| compound | symmetry | method | result |
|---|---|---|---|
| monoclinic Co4Al2Si3Ge | No. 8 | GGA-PBEsol | formation energy per atom -0.55 eV per atom |
| PdAuAgIn2 | P3m1 | r²SCAN | volume 20.0 Å3/atom |